Simulation summary

With r²SCAN+rVV10, we obtain for P-for-Hf substitution at the (010)-plane 180° ferroelectric domain wall in o-phase (Pca2_1) Hf₀.₅Zr₀.₅O₂ (for a defect in the +1 charge state at (0, 0, 0) of the nonpolar parent cell, one per 53 Å² of wall, cation layers alternating along c, tetragonal distortion inverted, polar layers in registry, Pbca-like wall advancing as O moves through the cation plane) (remark: not checked against measurements; the defect partly reverses its neighbours; a lower path may be missing; uncorrected for its images' field, which can attract the wall) a barrier for the wall to step through the defect (easier direction) of 1.132 eV, a barrier for the wall to step through the defect (harder direction) of 1.386 eV, a highest overall climb for the wall to pass the defect (easier direction) of 1.796 eV and a highest overall climb for the wall to pass the defect (harder direction) of 1.797 eV. Calculations on an interstitial chlorine atom in NbAl₃ (niobium trialuminide) (space group No. 139) (a further low-energy site, Cl surrounded by 3 Al and 2 Nb, offset 1.35 Å from the closest undisplaced Al position) with PBEsol on rescaled r²SCAN geometries (remark: not checked against measurements) yield a relative energy (above r2SCAN's most stable site, which has Cl next to 5 Al and 1 Nb; without zero-point energy) of 0.05 eV. With r²SCAN ΔSCF on r²SCAN+rVV10 geometries, we obtain for a surface Mo atom (bonded to 10 Mo, and to S of the adsorbate; level with the adsorbate-free surface's top heavy atom) beside intact adsorbed COS on bare Mo(110) slab (surface coverage 0.89 nm⁻²) (remark: its lab check passed, but had no case like this; partly dissociated, with a bond stretched by over 18%; at best metastable, as a reacted form is lower) a core-level Mo 3d5/2 binding energy (from the Fermi level, calibrated to one measured line) of 227.64 eV, a core-level Mo 3d5/2 binding-energy shift (relative to the substrate's own line) of -0.26 eV, an initial-state part of the Mo 3d5/2 shift (relative to the substrate's own line) of -0.13 eV and a final-state (screening) part of the Mo 3d5/2 shift (relative to the substrate's own line) of -0.13 eV. With HSE06 hybrid DFT, we obtain for nitrogen substituting for oxygen in monoclinic hafnium(IV) oxide (space group No. 14) (at the 4e position with 3 Hf and 1 O nearest neighbours, average bond length 2.19 Å, with elemental reservoirs) (remark: an unsure finite-size correction; not checked against measurements) a formation energy with Fermi level at valence band top (charge +5) of -0.74 eV. Calculations on a Ga atom (bonded to 5 O; 3.22 Å from the defect) at interstitial H (charge -1; as H on metal; nearest metals Ga at 1.5 Å, Ga at 2.2 Å, Ga at 2.7 Å, Ga at 2.8 Å and Ga at 2.9 Å) in Ga₂O₃ in the amorphous phase with HSE06 on r²SCAN geometries (remark: such values missed their lab check; a learned potential made the glass; usually not the lowest form at this charge) yield a quadrupole coupling C_Q of ⁷¹Ga of -13.8 MHz. With HSE06 hybrid DFT, we obtain for Er on Cd's site in zinc-blende CdTe (space group F-43m) (with the pure elements as reservoirs) (remark: the guest's 4f shell is frozen; not checked against measurements) a formation energy with Fermi level in mid gap of -1.69 eV, a most stable charge with Fermi level in mid gap of 1 e and a formation energy with Fermi level at valence band top (charge +1) of -2.48 eV. With PBEsol on rescaled r²SCAN geometries, we obtain for a suspended (112)-oriented film, 1.13 nm in thickness, of NbAs (niobium monoarsenide) (space group No. 109) (10 atomic layers thick, inequivalent surfaces, Nb-terminated top covered by an ordered oxygen overlayer at 3.2 atoms nm⁻²) (remark: this method missed its lab check on elements' work functions) a work function (mean of the top and bottom faces) of 4.58 eV. With ωB97M-V/SMD//B3LYP-D4, we obtain for the intermediate in the aqueous oxidation of the Si-Ge bond of SiH2-Ge on an edge of a ten-atom cage cut from silicon and capped with H, as on a (100) face, with Si elsewhere (a cluster model of SiGe) by HO2⁻ (3 further explicit waters, etchant at 1 mol/L, multistep oxidation; at this point: adduct) a Si-Ge Wiberg bond order (bond to the leaving group) of 0.42, an intrinsic atomic orbital charge on the central Si of 0.69 e, an intrinsic atomic orbital charge on the leaving Ge of -0.36 e and a Si-O Wiberg bond order (new bond) of 0.51. Calculations on an O atom (bonded to 2 Si at 1.59 to 1.72 Å with an angle of 149°; 2.3 Å from the defect's centre; 1.4 Å into the amorphous SiO2 from the Si/SiO2 interface at the channel's lower face) at interstitial H (charge -1; 2.5 Å into the amorphous SiO2 from the SiO2/Hf0.5Zr0.5O2 interface nearest the channel's lower face) in a stack of Hf₀.₅Zr₀.₅O₂/SiO₂ gate stack on Si(001) with r²SCAN ΔSCF on HSE06 geometries (remark: atoms' shifts narrowly missed their lab check; one small model of the interface; atoms move off their sites) yield a core-level O 1s binding-energy shift (relative to the mean line inside the amorphous SiO2 on the channel's upper face without the defect) of -1.36 eV. Calculations on the reaction Si-O + CH3OH → Si-OCH3 + H-O of one molecule with one Si-O bond in phosphorus-doped oxide (PSG) with 1 P per 8 Si (Si₃₂P₄O₇₄ cell) (at a typical Si–O–Si linkage of 132°, breaking bond 1.61 Å, target Si bonded to 4 O, leaving O to 2 Si) with rev-vdW-DF2 on r²SCAN+rVV10 geometries (remark: barely checked against measurements; the glass is a bond-switching model; probably about 0.2 eV too low, to judge by coupled cluster on molecules) yield a transition-state energy (relative to the free gas and the empty glass) of 1.77 eV and an activation barrier (from the molecule's lowest state beside the bond) of 2.29 eV. With r²SCAN with HSE06 band edges + a polaron self-interaction correction, we obtain for beryllium substituting for germanium in hexagonal germanium(IV) oxide (under the most favourable growth conditions for the dopant, Δμ_Be = -4.99 eV and Δμ_Ge = -3.08 eV relative to the elemental phases) (remark: not checked against measurements) a formation energy with Fermi level at valence band top (charge -1) of 6.55 eV and a formation energy with Fermi level in mid gap of 3.81 eV. Calculations on H atoms dispersed at random in the lattice interstices of Al₃Sc (scandium trialuminide) (space group No. 221) (2.9 for every 100 lattice sites, starting position chosen with an ML potential) with LDA on PBEsol geometries (remark: the interstitials may not be on their most stable site) yield a change in energy per interstitial (if begun instead on the site that a DFT search chose) of -0.07 eV.